{"formula": "H-passivated Si(111) (one H per top Si atom) in which 2.6 H/nm² have been swapped for Br", "case": "removal of one surface atom as SiBr(g), 1.15 nm² surface cell", "xc": "HSE06//r2SCAN+rVV10", "remark": "not checked against measurements; an upper bound", "energy required for removal at the least strongly held site found, any ligands being taken from the surface [eV]": 6.27}
{"formula": "aluminum (110) surface, bare before adsorption, with 6.7 × 10¹⁴ Cl atoms/cm² adsorbed", "case": "removal of one surface atom as AlCl(g), 0.90 nm² surface cell", "xc": "RPBE//r2SCAN+rVV10", "remark": "not checked against measurements; an upper bound", "energy required for removal at the least strongly held site found, any ligands being taken from the surface [eV]": 1.49}
{"formula": "initially bare Cu(100), after adsorbing 7.9 N per nm²", "case": "removal of one surface atom as Cu(g), 1.01 nm² cell", "xc": "rev-vdW-DF2//r2SCAN+rVV10", "remark": "not checked against measurements; an upper bound", "energy required for removal at the least strongly held site found, any ligands being taken from the surface [eV]": 3.98}
{"formula": "H/Si0.5Ge0.5(100)-(2×1) (one H per dimer atom) + 6.5 O(ads) per nm²", "case": "removal of one surface atom as GeH(g), 1.23 nm² surface cell", "xc": "rev-vdW-DF2//r2SCAN+rVV10", "remark": "not checked against measurements; a rebuilt layer, which a real surface needn't reach; an upper bound; one random arrangement of the alloy", "energy required for removal at the least strongly held site found, any ligands being taken from the surface [eV]": 4.45}
{"formula": "surface obtained from fluorinated wurtzite ZnO(0001) (bridging F density 5.6 nm⁻²) by substituting 2 F per O at a density of 1.8 O nm⁻²", "case": "removal of one surface atom as ZnF2(g), 1.08 nm² surface cell", "xc": "rev-vdW-DF2//r2SCAN+rVV10", "remark": "not checked against measurements; a rebuilt layer, which a real surface needn't reach; an upper bound; the polar slab has an unscreened field", "energy required for removal at the least strongly held site found, any ligands being taken from the surface [eV]": 3.41}
{"formula": "initially bare amorphous Al2O3, after adsorbing 9.9 HF per nm²", "case": "removal of one surface atom as AlF3(g), 1.11 nm² cell", "xc": "HSE06//r2SCAN+rVV10", "remark": "not checked against measurements; a rebuilt layer, which a real surface needn't reach; an upper bound; one patch of a glass that a learned potential made; the slab may be too thin", "energy required for removal at the least strongly held site found, any ligands being taken from the surface [eV]": 3.82}